When Br6Cu2Fe (C2/c, #15) is calculated with r2SCAN+U+rVV10, the mean Bader basin volume (Cu) is 14.2 Å³, the mean Bader basin volume (Fe) is 12.6 Å³ and the mean Bader basin volume (Br) is 34.7 Å³. When Nb4WGe3 (I4/mcm) is calculated with r²SCAN, the calculated band gap with spin-orbit coupling is 0.00 eV. We ran r2SCAN+U on FeO5Pb2 (Cmcm, #63) and found that its sizes of spin moments (with spin-orbit coupling, Fe) is 3.88 μB. We ran r2SCAN+rVV10 shifted to the HSE06 gap on H2Mg4O6Zn (P-3m1, #164) and found that its onset of direct absorption at 1 per μm is 5.74 eV, its calculated onset above band gap is 0.53 eV, its onset of direct absorption at 10 per μm is 6.24 eV, its direct absorption at 589 nm is 0.00 per μm and its efficiency of an ideal solar cell 0.5 μm thick by direct absorption is 0.0 %. We ran r²SCAN on Ag2CeGe2 (I4/mmm, #139) and found that its nearest neighbours (Ge–Ge) is 2.44 Å, its nearest neighbours (Ag–Ge) is 2.65 Å and its nearest neighbours (Ce–Ge) is 3.28 Å. We ran r2SCAN+U on CrO6RuSn (P4_2nm, #102) and found that its field gradient Vzz (Ru) is 4.78 ×10²¹ V/m², its field gradient's asymmetry (Ru) is 0.61, its quadrupole coupling size (Ru) is 53.1 MHz and its highest NQR line (Ru) is 15.0 MHz. When CaMgTe2 (Pmmn, #59) is calculated with HSE06, the calculated band gap is 2.24 eV. We ran r²SCAN on SrGa4Al3 (P4/mmm) and found that its permittivity at 633 nm (ε1) is -6.5 and its permittivity at 633 nm (ε2) is 25. When Ir2Ni2Rh (C2/m, #12) is calculated with r²SCAN, the states at the Fermi level is 1.09 per eV per atom. We ran HSE06 on CoCuF5 (C2/c, #15) and found that its sizes of the largest moments within atomic spheres (Co) is 3.18 μB and its sizes of the largest moments within atomic spheres (Cu) is 0.80 μB. When Ca2BN2Cl (R-3m) is calculated with r²SCAN, the hole mass (in the ab plane) is 4.2 m_e. We ran r²SCAN on AlGa3Pt4Y2 (P-4m2, #115) and found that its states at the Fermi level is 0.55 per eV per atom. When La2NiPtN (P21/m) is calculated with r²SCAN, the nearest neighbours (Ni–N) is 1.87 Å, the nearest neighbours (La–N) is 2.38 Å and the nearest neighbours (Ni–Pt) is 2.48 Å. We ran r²SCAN on Ni4Sr3Zn4 (I-43m, #217) and found that its states at the Fermi level is 0.79 per eV per atom. We ran r²SCAN on EuIK2O6 (Fm-3m, #225) and found that its sizes of spin moments (with spin-orbit coupling, Eu) is 5.90 μB and its net spin moment (with spin-orbit coupling) is 5.98 μB per formula unit. We ran r²SCAN on Hf3Mn8V (P3m1, #156) and found that its net magnetic moment is 0.00 μB/atom. When B3C2La2 (P2/m, #10) is calculated with r²SCAN, the electrons per atom (filled shells, C 2p) is 3.4 and the band centre from the Fermi level (filled shells, C 2p) is -4.80 eV. When AgHoSe2 (I4_1md, #109) is calculated with HSE06 (remark: 4f levels left out), the calculated least direct gap is 2.54 eV. We ran r2SCAN+rVV10 on C10H6N4O5Zn (P-1, #2) and found that its electrons per atom (filled shells, Zn 3d) is 9.9, its band centre from the valence band top (filled shells, Zn 3d) is -5.42 eV, its electrons per atom (filled shells, C 2p) is 2.3, its band centre from the valence band top (filled shells, C 2p) is -5.84 eV, its electrons per atom (filled shells, O 2p) is 4.8 and its band centre from the valence band top (filled shells, O 2p) is -4.29 eV. When monoclinic F6K3Y is calculated with r²SCAN, the distance to the next valence band is 0.00 eV. When CsNiAsO4 (R-3) is calculated with r2SCAN+U, the mean spins with what they induce (Ni) is 2 μB. We ran r2SCAN+U on O12S3Ti2 (P-1, #2) and found that its effective density of valence states at 300 K is 4.5e+20 per cm³, its distance to the next valence band of its spin is 0.00 eV and its distance to the valence top of the other spin is 2.48 eV. We ran r2SCAN + spin-orbit coupling on ScBr2Cl (C2/m) and found that its r2SCAN gap with the coupling is 3.17 eV. When Ca3Fe4O24V6 (P-1, #2) is calculated with r2SCAN+U, the mean electron effective mass is 18.00 m_e. When CaNi2Cu (R-3m) is calculated with r²SCAN, the field gradient Vzz (Ni) is 2.83 ×10²¹ V/m², the field gradient's asymmetry (Ni) is 0.54, the quadrupole coupling size (Ni) is 11.1 MHz and the highest NQR line (Ni) is 5.81 MHz. When Sc2Co12As7 (P-6) is calculated with r²SCAN, the volume is 12.8 Å³/atom. When Sb-121 Mossbauer data on Ni2SbTe2 (P6_3/mmc, #194) is calculated with r2SCAN+rVV10, the isomer shift against InSb (Sb) is -0.05 mm/s, the quadrupole coupling (Sb) is -7.70 mm/s, the field gradient Vzz (Sb) is 17.6 ×10²¹ V/m² and the field gradient's asymmetry (Sb) is 0.00. We ran r²SCAN on HoO6Sm3 (R-3, #148) (remark: 4f levels left out) and found that its calculated least direct gap is 4.55 eV. We ran r²SCAN on P3Y2Zr (I4/mmm, #139) and found that its mean Bader charge (Y) is 1.80 e, its mean Bader charge (Zr) is 1.85 e and its mean Bader charge (P) is -1.82 e. We ran r2SCAN+rVV10 on Ag2Se3TeY2 (Cm, #8) and found that its distance to the next valence band is 0.46 eV. When O2Si (C2/m, #12) is calculated with r²SCAN, the nearest neighbours (Si–O) is 1.60 Å. We ran r²SCAN on CaGeSe2 (Pmc2_1, #26) and found that its nearest neighbours (Ge–Se) is 2.45 Å and its nearest neighbours (Ca–Se) is 2.97 Å.